HSE06+D3(BJ) predicts that monoclinic HfZrTiS6 in Cm has a hole conductivity effective mass (directional harmonic mean) of 0.552 m₀, a Hill-averaged shear modulus G_H of 34.08 GPa, a Young's modulus (Voigt–Reuss–Hill average) of 82.47 GPa, a maximum zone-centre phonon frequency ω_max of the modelled cell of 369.7 cm⁻¹ and a Voigt-Reuss-Hill Poisson ratio ν_VRH of 0.210.

LDA predicts that cubic LiRh2Al in Fm-3m (using the MnRh2Al cell parameters) has a calculated E_g of 0.00 eV.

DD-r2SCANH predicts that tetragonal Li2InBS4 in I-4 has a calculated E_g of 4.83 eV.

PET-OMat-S (machine-learned potential) predicts that tetragonal Rb2SeCl4IBr in I4mm (+1.2% isotropic strain within the (110) plane) has a mean atomic volume of 34.7 Å^3/atom.

rVV10 predicts that trigonal Sn2S3Te in P-3m1 (+1% isotropic strain within the (0001) plane) has a lowest Γ-point phonon frequency excluding acoustic modes (imaginary reported as negative) of 54.33 cm⁻¹.

GGA-PBEsol gives Na4H4TeS3 in P1 (remark: doubtful) an ε_s of 13.7.

GGA-PBEsol predicts that rhombohedral CsK2BiF6 in R3 has a lowest Γ-point phonon frequency excluding acoustic modes (imaginary reported as negative) of 57.63 cm⁻¹, an average high-frequency dielectric constant of 2.248, a zero-frequency electronic refractive index (directional average) of 1.499 and a signed birefringence (n_ε − n_ω) of -0.017.

GGA-PBEsol predicts that orthorhombic Cd2Zn2SSe3 in Amm2 has a mean atomic volume of 24.2 Å^3/atom.

PET-OMat-S (machine-learned potential) gives cubic Mg3ZnO4 in Pm-3m a mean atomic volume of 9.8 Å^3/atom.

HSE predicts that trigonal Cd6S5Se in P31m has a calculated minimum direct energy gap of 2.094 eV.

SevenNet-0 (machine-learned potential) predicts that hexagonal BaCaSbH in P-6m2 has a mean atomic volume of 29.3 Å^3/atom.

TM predicts that tetragonal CaYNO in P4/mmm has a calculated minimum direct energy gap of 0.767 eV.